Calculated properties

Task: estimate the RPBE//rev-vdW-DF2 result for the loss of one H atom from adsorbed CH<sub>3</sub>CH<sub>2</sub>CH<sub>2</sub>CH<sub>2</sub> to the Rh(100) surface, leaving CH<sub>3</sub>CH<sub>2</sub>CH<sub>2</sub>CH* and H*.
Answer: activation energy from the adsorbed reactant 0.25 eV

Task: estimate the HSE06-D3(BJ)//r2SCAN+rVV10 with a ωB97M-V cluster correction result for the etch step (*N)3Si(NH2) + HF(g) → (*N)2SiF(NH2) + *NH (HF breaking the Si-N back bond) on β-Si3N4(10-10) with 4.5 NH2 and 4.5 NH per nm² (1.32 nm² cell) (remark: r2SCAN+rVV10 missed its lab check on barriers; a higher saddle may lie on the way).
Answer: energy barrier from the adsorbed reactants to the transition state 1.83 eV, energy of the transition state with respect to the infinitely separated reactants 0.99 eV and reverse barrier height 1.44 eV

Q: What does HSE give for a V_O–Cl complex near the o-HfO<sub>2</sub>(100)/a-SiO<sub>2</sub> interface (0.7 Å into the orthorhombic HfO2 from interface 1) (remark: one site in one model; a lower state of another sort isn't counted; not checked against measurements)?
A: The passivation reaction energy (negative if exothermic) exchanging atoms with Cl<sub>2</sub> molecules, Fermi level at mid-gap of orthorhombic HfO<sub>2</sub> is -0.52 eV and the passivation reaction energy (negative if exothermic) from HCl, releasing 1/2 H2 (Fermi level at mid-gap of orthorhombic HfO2) is 0.46 eV.

Task: estimate the binary-encounter-Bethe (BEB) theory on Hartree-Fock orbitals with an ωB97M-V threshold result for gaseous ScH(iPr)2 (name: hydridodiisopropylscandium) (remark: not checked against measurements).
Answer: total electron ionization cross section at 8 eV 0.0697 Å², total electron ionization cross section at 10 eV 0.860 Å², total electron ionization cross section at 12 eV 2.04 Å², total electron ionization cross section at 15 eV 4.00 Å², total electron ionization cross section at 20 eV 8.52 Å² and total electron ionization cross section at 30 eV 15.0 Å²

Q: What does GGA-PBEsol give for polar o-ZrO<sub>2</sub> with 3.12% of the cations replaced by Zn and 1.56% of the O sites left vacant as compensation ((111) film at -2% biaxial strain, one quasi-random Zr31ZnO63 cell, uniform polarization reversal with oxygen crossing the cation planes, through Pbcm) (remark: the same calculation in r2SCAN+rVV10 missed its lab check; real films switch at far lower fields)?
A: The intrinsic E<sub>c</sub> from the steepest slope of the path (forward) is 13.4 MV/cm and the theoretical intrinsic coercivity from the steepest slope of the polarization-reversal path, backward is 13.8 MV/cm.

Task: estimate the B3LYP-D4/C-PCM result for the third intermediate in the aqueous cleavage of the Ge-O bond of GeF3-OSi(OH)3 (a cluster model of a silicate of Ge) by HF2⁻ (3 further explicit waters, etchant at 1 mol/L, associative path; at this point: adduct).
Answer: distance between the central Ge and the leaving O 2.040 Å

Q: What does HISS give for hydrogen in an interstitial position next to the oxygen self-interstitial in bixbyite indium sesquioxide (space group No. 206) (net spin 1 μB at charge +2 and 0 μB at charge +1, in a metastable form at charge +2) (remark: the pair isn't bound at some charges; from an extrapolated curve; such barriers missed their lab check, and real ones can be far lower)?
A: The activation barrier for capture of an electron at charge +2, Marcus model is 0.26 eV.

Q: What does PBEsol on HSE06 geometries give for Si on P's site in zinc-blende InP (space group F-43m) (charge 0, spin 1/2, about Cs symmetry, nucleus: In with 4 P at 2.56 to 2.57 Å, 6.47 Å from the atom with the most spin, mean of 2 alike) (remark: sensitive to the k-mesh; the isotropic part lacks core polarization)?
A: The ¹¹⁵In isotropic hyperfine constant is -8.53 MHz and the ¹¹⁵In dipolar hyperfine coupling T (A∥ = A<sub>iso</sub> + 2T) is 5.34 MHz.

Q: What does PBEsol on r2SCAN geometries give for Sc migration by the vacancy mechanism in NiSi2 (space group Fm-3m) (starting from Sc on Ni's site and a vacancy of Ni, whose lowest pair has Sc moved to Si's site, rich limits set by the pure elements or spontaneous vacancies, ignoring other compounds) (remark: the same calculation in r2SCAN missed its lab check; an upper bound; diffusion in real samples may be far faster)?
A: The activation energy of diffusion with equilibrium vacancies, Ni-rich is 3.76 eV and the activation energy of diffusion with equilibrium vacancies, Si-rich is 2.41 eV.

Q: What does HSE06 on r2SCAN geometries give for a Ga atom (bonded to 4 O; 2.87 Å from the defect) at an O vacancy holding one H (charge -1; as H on metal; the missing O was bonded to 3 Ga; nearest metals Ga at 1.6 Å, In at 2.2 Å, Ga at 2.3 Å, Ga at 2.9 Å and Ga at 3.4 Å) in amorphous InGaO_x (In/Ga = 1/2) (remark: such values missed their lab check; a learned potential made the glass; metals trap two of the electrons, and in HSE06 such forms are almost never as stable as charge +1; the sign means little, as η is near 1)?
A: The ⁷¹Ga quadrupole coupling constant (C_Q) is -15.4 MHz.

Q: What does r²SCAN give for the 12 non-hydroxyl O atoms (those within 4 Å of the defect) at interstitial H (charge +1; as a hydroxyl; nearest metals Ga at 2.4 Å, Ga at 2.5 Å, In at 2.7 Å, Ga at 2.9 Å and Ga at 3.0 Å) in amorphous 2:3:1 indium-gallium-zinc oxide (remark: not checked against measurements; a learned potential made the glass; without the cell's charged background, about 0.2 eV higher per unit of positive charge)?
A: The mean initial-state ΔE<sub>B</sub>(O 1s) relative to the same atoms with no defect is 0.15 eV.

Q: What does ωB97X-D3(BJ) give for the transition state of the gas-phase protolysis CrO2Cl2 + HN(CH3)2 → CrO2(N(CH3)2)Cl + HCl (singlet path)?
A: The H-Cl distance (forming bond) is 1.60 Å and the Mayer bond order of the forming H-Cl bond is 0.56.

Task: estimate the RPBE+D4 result for Co substituting for Al at the coincidence interface of Al-terminated θ-CuAl2(001) with two sheets of graphene (one solute atom per 1.08 nm², matched at 3:20 surface cells, rotated by 15°, graphene strained by 3.5% and -0.4%) (remark: the same calculation in r2SCAN missed its lab check; an idealized interface, with no sites tried inside the graphene; its dispersion energy is unsure; its electronic state is unsure).
Answer: Rice-Wang change in cleavage work per impurity atom (negative when embrittling), impurity left on the CuAl<sub>2</sub> side of the cleaved interface -0.12 eV

Q: What does r2SCAN + T-matrix and Boltzmann transport give for a substitutional germanium impurity at the zinc site in zinc monoselenide (neutral, 1e20 defects/cm³) (remark: this method missed its lab check)?
A: The lattice thermal conductivity at 300 K with a boundary scattering length of 20 nm is 3.37 W/(m·K), the lattice thermal conductivity at 300 K with a boundary scattering length of 100 nm is 5.65 W/(m·K) and the lattice thermal conductivity at 300 K with a boundary scattering length of 1000 nm is 7.97 W/(m·K).

Task: estimate the r²SCAN result for a substitutional zirconium impurity at the silicon site next to the oxygen self-interstitial in α-quartz silicon(IV) oxide (space group No. 154) (net spin 1 μB at charge -1 and 0 μB at charge -2, in a metastable form at charge -2).
Answer: ΔQ (-1/-2) 12.43 amu^½ Å and peak atomic displacement for the -1/-2 charge-state pair 2.18 Å

Task: estimate the rev-vdW-DF2 result for SiHCl<sub>3</sub>* → SiCl<sub>3</sub>* + H* on C-precovered, Si-terminated Mo<sub>3</sub>Si(110) (8.9 C/nm²) (1.35 nm² cell) (remark: this method missed its lab check on clean surfaces' barriers; the surface itself rearranges; may include a further rebuilding of the surface; any barrier to entering the layer is left out).
Answer: energy of the activated complex relative to the reactant in the gas phase 0.13 eV

Task: estimate the PBEsol + harmonic transition-state theory on rescaled r2SCAN geometries and vibrations result for oxygen interstitial migration in niobium diboride (space group No. 191) (in the fastest direction, within the (001) plane, under 1 bar of O2, as if the solution stayed dilute and no compound formed) (remark: not checked against measurements; the real crystal is probably full of vacancies, unlike this ideal one).
Answer: log10 permeability in atoms/(m·s) at 100 °C -19.6, log10 permeability in atoms/(m·s) at 400 °C -3.2 and log10 permeability in atoms/(m·s) at 800 °C 4.5

Task: estimate the r2SCAN+rVV10 on rescaled r2SCAN geometries result for one F atom captured by the Al monovacancy in Ti<sub>2</sub>AlC (titanium aluminum carbide) (space group No. 194) (F next to 3 Ti, including the vacancy's formation, F taken from HF with release of H2, removed Al referred to the pure element) (remark: not checked against measurements).
Answer: dissolution energy neglecting zero-point vibrations 0.87 eV and energy of solution corrected for zero-point vibrations using r2SCAN frequencies 0.81 eV

Task: estimate the HSE06 on r2SCAN geometries result for an O atom (bonded to 3 In and 1 Zn; to 2 In and 1 Zn without the defect; 2.68 Å from the defect) at an O vacancy holding two H (charge 0; as two H on metals; the missing O was bonded to 2 In and 2 Zn; nearest metals Zn at 2.1 Å, In at 2.3 Å, In at 2.5 Å, In at 3.0 Å and Zn at 3.3 Å) in amorphous In-Zn oxide (In:Zn = 2:1) (remark: such values missed their lab check; a learned potential made the glass; includes a lasting rearrangement of the glass).
Answer: ¹⁷O quadrupole coupling constant (C_Q) 3.41 MHz

Task: estimate the r²SCAN result for an added Rh atom in a-Al<sub>3</sub>O<sub>3</sub>N (charge -1, Fermi level at mid-gap, mean over cells' lowest sites) (remark: not checked against measurements; a learned potential made the glass).
Answer: incorporation energy with respect to bulk Rh 3.58 eV and E<sub>sol</sub> (ref. free Rh atom) -1.83 eV

Q: What does PBE0-D3(BJ)/SMD//B3LYP-D4 give for the oxidation of Ge(OH)F<sub>2</sub>–SiH<sub>3</sub> (SiGe model cluster) at the Ge–Si bond by CH3COOOH(aq) (3 further explicit waters, etchant at 1 mol/L, multistep oxidation) (remark: this method missed its lab check)?
A: The ΔG<sub>RC</sub> relative to isolated reactants (T = 25 °C) is 19.5 kJ mol⁻¹, the Gibbs energy of the first intermediate relative to the separated reactants (with the bond broken and nothing in its place, 25 °C) is 2.0 kJ/mol, the Gibbs free energy change from the isolated reactants to the second transition state (involving 2 H transfers) at 25 °C is 1.7 kJ mol⁻¹, the G<sub>rel</sub> of Int2 (bond cleaved without replacement, T = 25 °C, isolated reactants as zero) is -14.0 kJ mol⁻¹, the Gibbs energy of the third transition state relative to the separated reactants (2 Ge-O bonds form, O-O breaks and H transfer, 25 °C) is 22.5 kJ/mol and the free energy of the product complex with respect to the isolated reactants at 25 °C is -406.7 kJ mol⁻¹.

Q: What does B3LYP-D4/C-PCM give for the second intermediate in the aqueous cleavage of the Si-N bond of Si(SiH3)2(NH2)-NHSiH3 (a cluster model of silicon-rich nitride) by H3PO4 (3 further explicit waters, etchant at 1 mol/L, associative path; at this point: adduct)?
A: The distance between the central Si and the leaving N is 2.079 Å, the internuclear separation R(Si–O) of the new bond is 1.678 Å and the angle subtended at the central atom by the added group and the leaving group is 85 °.

Task: estimate the binary-encounter-Bethe (BEB) theory on G0W0 levels//ωB97X-D3(BJ) result for gaseous AsOBr (name: bromooxoarsenic) (remark: not checked against measurements).
Answer: total electron ionization cross section at 12 eV 0.345 Å², total electron ionization cross section at 15 eV 1.64 Å², total electron ionization cross section at 20 eV 3.82 Å², total electron ionization cross section at 30 eV 6.68 Å², total electron ionization cross section at 50 eV 8.87 Å² and total electron ionization cross section at 70 eV 9.22 Å²

Task: estimate the r2SCAN+rVV10 result for the reaction Si-H + CH3OH → Si-OCH3 + H2 of one molecule with one Si-H bond in hydrogenated amorphous silicon, with 10% H (modelled as H12Si108) (at one 1.5 Å bond picked as typical, with the attacked Si bonded to H at 1.50, Si at 2.38, Si at 2.39 and Si at 2.41 Å, and the leaving H to 1 Si, before the molecule comes) (remark: a learned potential made the glass).
Answer: Bader charge on the attacked Si atom 0.58 e and partial charge (Bader) on the leaving H -0.64 e

Task: estimate the r2SCAN+rVV10 result for the band of the bend of OH bonded to two Al (the 2nd highest in wavenumber of 3 such; 2 modes per cell) at the reacting site before the step O-H* + Si(nPr)Cl3 → O-Si(nPr)Cl2* + HCl on hydroxylated (0001) surface of α-Al<sub>2</sub>O<sub>3</sub> at a bridging OH coverage of 15.3 nm⁻² (1.4 nm² cell) (remark: such values missed their lab check in r2SCAN+rVV10; less sure, as it couples to atoms that were held).
Answer: intensity-weighted centroid of the harmonic frequencies 807 cm⁻¹ and harmonic frequency with H replaced by D 636 cm⁻¹

Task: estimate the r2SCAN+rVV10 result for a substrate-free Hf<sub>0.5</sub>Zr<sub>0.5</sub>O<sub>2</sub> film with a thickness of 8 cation layers, cut parallel to the (011) plane of the polar Pca21 crystal (polar axis c, Hf and Zr in alternate planes, at -1.5% biaxial strain, bare) (remark: the same calculation in HSE06 missed its lab check; it may have no barrier to the lower form; only metastable; the k-mesh can miss a band edge).
Answer: ionization energy from the bulk VBM at the positive polar surface 5.28 eV and E<sub>vac</sub> − E<sub>VBM</sub>(bulk) at the negative polar surface 7.32 eV

Task: estimate the r2SCAN ΔSCF on r2SCAN+rVV10 geometries result for an S atom (bonded to H and C, and to Al of the surface; donating an H bond to F) of intact adsorbed EtSH on AlN(0001), with three F for every four top Al atoms (coverage 1.00 per nm²) (remark: not checked against measurements; the slab has an unscreened polarization field; a bond of the surface opens).
Answer: S 2p3/2 binding energy shift vs. S bound to H and C in gaseous EtSH 0.73 eV, initial-state part of the S 2p3/2 shift (relative to S bonded to H and C in gaseous EtSH) 2.29 eV and final-state (screening) part of the S 2p3/2 shift (relative to S bonded to H and C in gaseous EtSH) -1.56 eV

Q: What does r2SCAN molecular dynamics give for one impact of a neutral 25 eV Ar atom on hydroxylated monoclinic HfO2(-111), with 2.3 terminal OH and 2.3 bridging OH per nm², after 3.1 exchanges per nm² of OH for Cl (incident along the normal, aimed at a point 0.1 Å from the highest Hf atom, on a line that passes 1.87 Å from O at the top and 0.10 Å from Hf 1.0 Å below the top, slab at 0 K) (remark: the total energy wasn't well conserved; one trajectory, not a mean)?
A: The kinetic energy of the retained atoms at the end of the 543 fs run is 4.21 eV, the potential energy change at the end of the simulation (543 fs) is 4.73 eV and the heat carried away to the surrounding material via damping during the entire 543 fs simulation is 6.41 eV.

Task: estimate the r²SCAN result for Br on N's site in GaAl7N8 (space group Cm) (an ordered alloy, on the 4b site with 3 Al + 1 Ga neighbours at a mean 1.90 Å) (remark: a lower state may be missing).
Answer: number of unpaired electrons (q = +2) 0.0 and number of unpaired electrons (q = 0) 0.0

Q: What does binary-encounter-Bethe (BEB) theory on G0W0 levels//ωB97X-D3(BJ) give for gaseous MnBr(CO) (name: bromo(carbonyl)manganese) (remark: not checked against measurements)?
A: The peak total electron-impact ionisation cross-section is 11.1 Å² and the energy of the electron-impact ionisation cross-section maximum is 78 eV.

Q: What does ωB97M-V without VV10//ωB97X-D3(BJ) give for gaseous NbCl5(NMe3) (name: pentachloro(trimethylamine)niobium)?
A: The electric dipole moment is 4.69 D.

Q: What does r2SCAN with HSE06 band edges give for tungsten in an interstitial position in ordered Mg<sub>0.125</sub>Zn<sub>0.875</sub>Se (space group No. 216) (an ordered alloy) (remark: a lower state may be missing)?
A: The highest stable charge state is 3 e and the lowest stable charge state is 0.00 e.